DFT results

Q: What does PET-OMat-S (machine-learned potential) give for the (100) surface of PbSnSe2 (lead tin selenide) [P4/nmm] (6.5 Å thick film)?
A: The surface energy γ is 0.38 J m⁻².

Task: estimate the BLYP result for the (110) surface of MoNiSi [F-43m] (9.8 Å film) (remark: doubtful: it includes the strain energy of another functional's geometry).
Answer: surface energy γ 1.24 J m⁻²

Q: What does PBE+U give for the (100) ramsdellite MnO2 surface (4.5 Å thick film) (remark: not the ground state; doubtful: it includes the strain energy of another functional's geometry)?
A: The surface energy γ is 1.09 J m⁻².

Task: estimate the DFT-PBE result for the (110) surface of CdO [Fm-3m] (10.1 Å film).
Answer: surface energy γ 1.15 J m⁻²
As measured, CdO (Fm-3m) has a mean surface energy of 0.5 J/m² (rough surface enthalpy from heat of dissolution of powder, heat of solution calorimetry).

Task: estimate the DFT (r2SCAN) result for the (010) ordered GeS0.2Te0.8 surface [Cm] (6.1 Å thick film) (remark: doubtful: it includes the strain energy of another functional's geometry).
Answer: surface energy γ 0.34 J m⁻²

Task: estimate the DFT-PBE result for the (100) ordered Hf0.5Ti0.5GeSi surface [C2] (6.6 Å thick film).
Answer: surface energy γ 1.54 J m⁻²

Task: estimate the DFT-PBE result for the (001) surface of MnSe (manganese selenide) [Fm-3m] (10.2 Å thick film) (remark: doubtful: it includes the strain energy of another functional's geometry).
Answer: surface energy γ 0.10 J m⁻²

Q: What does DFT (r2SCAN) give for the (11-20) In4NP3 surface [R3m] (4.1 Å thick film) (remark: doubtful: it includes the strain energy of another functional's geometry)?
A: The surface energy γ is 0.48 J m⁻².

Q: What does RPBE give for the (110) surface of rock-salt PbSe [Fm-3m] (6.6 Å film) (remark: doubtful: it includes the strain energy of another functional's geometry)?
A: The surface energy γ is 0.39 J m⁻².

Q: What does DFT-PBE give for the (010) ordered BiSbTe2.5Se0.5 surface [Cm] (8.6 Å thick film)?
A: The surface energy γ is 0.25 J m⁻².

Task: estimate the DFT (LDA) result for the (100) epsilon-Ag3Sn surface (4.8 Å thick film) (remark: doubtful: it includes the strain energy of another functional's geometry).
Answer: surface energy γ 0.93 J m⁻²

Q: What does SevenNet-0 (machine-learned potential) give for the (100) monoclinic GaAlO3 surface [C2/m] (5.8 Å thick film)?
A: The surface energy γ is 0.56 J m⁻².